Calculated properties

- hexagonal La2O3 (P-3m1, No. 164), Ga atom occupying a La lattice site: HSE06 dNN(Ga–O) at q = -2 2.14 angstrom, Ga dopant offset from the lattice site at q = -2 0.42 angstrom